The reaction SnH4(g) + H* → SnH3* + H2(g) (exchange with a surface group; the two bonds swap partners) at a surface Ge atom on (111) face of germanium capped with hydrogen atoms (surface cell area 1.25 nm²) was studied in HSE06-D3(BJ)//r²SCAN+rVV10 with a ωB97M-V cluster correction (remark: not checked against measurements; other bonds change too; the product isn't quite the equation's), where its reverse barrier from the adsorbed products equals 1.66 eV.
The reaction [C4H9S]* + Hf(OiPr)4 → OiPr* + [C4H9S]Hf(OiPr)3 (Hf(OiPr)4 = tetraisopropoxohafnium) at a full inhibitor layer of butanethiol (bound by BuSH → C4H9S* + ½ H2; 5.7 per nm²), less one molecule per cell, on bare Ru(0001) surface (1.57 nm² surface unit cell, gas-phase pressure of 10 Pa) was studied in transition-state theory on optB88-vdW//r²SCAN+rVV10 (remark: not checked against measurements; a structure isn't fully relaxed; from a constrained structure, not a true saddle; the final products' energy is unknown; with estimated vibrations), where its log10 of the net rate per site in s⁻¹ at 150 °C, ignoring competing reactions equals -47.3, its log10 of the net rate per site in s⁻¹ at 250 °C, ignoring competing reactions equals -39.1 and its log10 of the net rate per site in s⁻¹ at 350 °C, ignoring competing reactions equals -33.5.
Within PBEsol ΔSCF on HSE06 geometries, an O atom (bonded to 3 Al at 1.76 to 1.94 Å; 5.8 Å into the amorphous Al2O3 from the interface) in a stack of Al2O3 on In-terminated InP(001) (remark: atoms' shifts narrowly missed their lab check; one small model of the interface) is found to have an O 1s chemical shift from the average binding energy in the bulk-like region of the amorphous Al₂O₃ of 0.09 eV, an O 1s binding-energy shift in the initial-state approximation, referenced to the mean line inside the amorphous Al₂O₃ layer of -0.05 eV and a final-state term of ΔEB(O 1s) relative to the mean line inside the a-Al₂O₃ of 0.14 eV.
The reaction butanal → C4H7O* + H* (as an enolate) on hydroxylated m-ZrO₂(1̄11) with 4.5 bridging OH/nm² (1.33 nm² surface unit cell) was studied in ωB97M-V//r²SCAN+rVV10 (remark: r2SCAN+rVV10 missed its lab check on barriers; includes a rearrangement of the surface), where its surface reaction barrier starting from the adsorbed state equals 0.74 eV.
Within r²SCAN-D4//PBE0-D3(BJ), the gas-phase reaction LuEt3 → LuEt2 + Et (remark: not checked against measurements) is found to have a BDE_298 of 256.8 kJ mol⁻¹.
Within rev-vdW-DF2, C_Ti in Ti₅Si₃(0001) (Si/Ti-terminated, site depth 5.1 Å) (C moves off-site on relaxation) is found to have a height of C relative to the top atomic plane of the clean surface of -3.78 angstrom, an off-site displacement of C of 2.32 angstrom, a C–Ti nearest-neighbour distance of 2.10 angstrom, a q_Bader(C) of -1.64 e and a maximum host-atom displacement of 0.16 angstrom.
Within transition-state theory with Eckart tunneling on ωB97M-V//ωB97X-D3(BJ), the gas-phase reaction NH3 + cyclo[CH2SiH2CH2SiH2] → CH3SiH2CH2SiH2NH2 (second reactant: a molecular model of a carbosilane ring of two Si; surface modeled: a low-k organosilicate) (remark: not checked against measurements) is found to have a base-10 logarithm of the high-pressure-limit probability of reaction per collision at 100 °C of -22.8, a base-10 logarithm of the high-pressure-limit probability of reaction per collision at 200 °C of -18.8, a base-10 logarithm of the high-pressure-limit probability of reaction per collision at 300 °C of -16.2 and a base-10 logarithm of the high-pressure-limit probability of reaction per collision at 400 °C of -14.4.
The etch reaction InF3(s) + HCOOH(g) → InF2(HCOO)(g) + HF(g) of bulk solid phase of InF₃ (space group R-3c) was studied in rev-vdW-DF2//r²SCAN+rVV10 (remark: only r2SCAN+rVV10 has a lab check's verdict), where its total reaction energy per atom removed equals 2.38 eV.
Within r²SCAN+rVV10, the reaction TiCl4 → TiCl3* + Cl* on amorphous HfO₂ with 6.7 OH/nm² (1.19 nm² surface unit cell) (remark: one patch of a glass that a learned potential made; other bonds change too) is found to have a length of the new Ti-O bond in the product of 1.69 angstrom and a length of the new Cl-Hf bond in the product of 2.63 angstrom.
ScAuAl intermetallic (space group P6̄2c) (r2SCAN-optimized geometry) was studied in DFT (PBEsol), where its average Fermi velocity equals 3.96 ×10⁵ m/s.
Within r²SCAN+rVV10//rev-vdW-DF2, a (0 1 1) slab of NiSi (nickel monosilicide) (space group Pnma) (outer planes as cut: Ni2/Si2/Si2/Ni2 at depths of 0.0/0.8/1.7/2.5 Å, axes: 5.2 × 3.4 × 5.6 Å) (remark: not checked against measurements) is found to have a WF of 4.50 eV. As measured, NiSi (Pnma) has a work function of 4.84 eV.
Within unimolecular rate theory on ωB97M(2)//PBE0-D3(BJ), gaseous CFCOH (10 Pa in N₂ carrier gas at 100 Pa) (remark: the same calculation in ωB97M-V missed its lab check on main-group rates; faster routes may be missing) is found to have a log10 of the upper limit to the total single-step unimolecular decomposition rate in s⁻¹ at 100 °C of -24.4, a log10 of the upper limit to the total single-step unimolecular decomposition rate in s⁻¹ at 200 °C of -16.6, a log10 of the upper limit to the total single-step unimolecular decomposition rate in s⁻¹ at 300 °C of -11.5, a log10 of the upper limit to the total single-step unimolecular decomposition rate in s⁻¹ at 400 °C of -8.1 and a lower bound on decomposition temperature T_dec, defined by a total one-step unimolecular rate of 0.01 s⁻¹ of 705 °C.
Within RPBE, the Σ41 (443)[1-10] symmetric tilt grain boundary in fcc Ir (remark: the same calculation in r2SCAN missed its lab check; a lower structure may exist) is found to have a GB energy of 1.344 J m⁻².
the reaction MoO2Cl2* → MoOCl2* + O* on Mo(110) precovered with 14.3 Zn per nm² (1.12 nm² cell) was studied in rev-vdW-DF2 (remark: this method missed its lab check on clean surfaces' barriers), where its activation energy from the adsorbed reactant equals 1.32 eV, its apparent activation barrier, referenced to the gas-phase reactant equals 0.05 eV and its coverage-induced shift of the transition-state energy from its clean-surface value, both relative to the gas phase equals 4.75 eV.
Within a mean-field microkinetic model on rev-vdW-DF2 (worse than guessing on published processes), the Rh(C₂H₄)₂(acac)/purge/H₂/purge cycle for thermal ALD of Rh on Rh(211) (doses: 10 Pa for 2 s then 100 Pa for 10 s, with 5 s purges, acac: acetylacetonate) (remark: this model missed its lab check; every site acts as a step edge in the model; the model has no sink for the precursor's carbon, so any that stays limits growth; saturation is unsure, as dense layers rebuild the surface; self-limited growth) is found to have a net Rh deposition per ALD cycle at 200 °C of 1.2 atoms/nm², a net Rh deposition per ALD cycle at 300 °C of 1.9 atoms/nm² and a net Rh deposition per ALD cycle at 400 °C of 2.1 atoms/nm².
anatase TiO2 ((001) film clamped to the lattice of CaRuO3, space group I41/amd, the ideal anatase cell's axes a ≤ b) was studied in DFT-LDA (remark: not checked against measurements), where its lattice constant a equals 3.772 angstrom, its cell length b equals 3.772 angstrom, its c lattice parameter equals 9.347 angstrom and its volume per formula unit equals 33.25 Å3.
Within ωB97M-V without VV10//ωB97X-D3(BJ), gaseous MoOCl3 (name: trichlorooxomolybdenum) is found to have a dipole moment of 0.87 D.
TaB (space group Cmcm) was studied in r2SCAN meta-GGA (remark: not checked against measurements), where its total Fermi surface area, summed over both spins equals 21.1 Å⁻², its average Fermi velocity equals 7.85 ×10⁵ m/s and its electronic density of states at the Fermi energy, N(EF) equals 0.198 states/(eV atom).
Within r²SCAN+rVV10, ZrO₂:Ca (6.25 cat%) in the monoclinic P21/c phase with compensating V_O on 3.12% of sites (+2% biaxial strain relative to the polar phase's (111) plane, lowest-energy orientation for this phase, one Zr₃₀Ca₂O₆₂ SQS cell) is found to have an effective coordination number of calcium of 5.8, an average bond length of Ca of 2.271 angstrom, an effective coordination number of zirconium of 6.5, an average bond length of Zr of 2.135 angstrom, an effective coordination number of oxygen of 3.3 and an average bond length of O of 2.138 angstrom.
Within r2SCAN meta-GGA, Ir_Si in β-silicon nitride (lowest-energy configuration for each charge state) (remark: the spin is unsure; not checked against measurements) is found to have a transition level ε(-/0) measured from the VBM of 2.26 eV, a pressure coefficient of ε(0/-1) − EV of 15 meV/GPa and a shift per unit pressure of the (0/-1) trap depth measured from the conduction band edge, EC − ET of -1 meV/GPa.
the gas-phase ligand exchange SiH(N(CH3)2)3 + AlH3 → SiH2(N(CH3)2)2 + AlH2(N(CH3)2) was studied in PW6B95-D3(BJ)//ωB97X-D3(BJ) (remark: not checked against measurements), where its ΔH of reaction at 298 K equals -30.8 kJ mol⁻¹.
The etch step (*O)3SiBr + H2O(g) → (*O)2SiBr(OH) + *OH (H2O breaking the Si-O back bond) on α-cristobalite SiO₂(101) surface with 4.9 single silanols/nm² (1.63 nm² supercell) was studied in HSE06-D3(BJ)//r²SCAN+rVV10 with a CCSD(T) cluster correction (remark: r2SCAN+rVV10 missed its lab check on barriers; a lower path may exist), where its E_act (adsorbed reactants → TS) equals 2.06 eV, its transition state energy ETS referenced to the free reactants equals 1.46 eV and its ΔE‡_rev equals 0.35 eV.
A Ga atom (bonded to 4 O; 3.60 Å from the defect) at interstitial H (charge -1; as H on metal; nearest metals Zn at 1.6 Å, Zn at 1.7 Å, In at 3.3 Å, Zn at 3.4 Å and Zn at 3.4 Å) in amorphous InGaZnO₄ with a low mass density of 5.24 g cm⁻³ was studied in LAK on r²SCAN geometries (remark: such values missed their lab check; a learned potential made the glass; usually not the lowest form at this charge), where its ⁷¹Ga NMR quadrupolar coupling parameter C_Q equals 20.3 MHz.
SiMeCl3 adsorbed on bare CoSi2(111), ending in a Si-Co-Si trilayer (molecular adsorbate, areal density 0.91 nm⁻²) was studied in vdW-DF2 (remark: not checked against measurements; at best metastable, as a reacted form is lower in r2SCAN+rVV10), where its E_ads (negative for stable adsorption) equals -0.39 eV.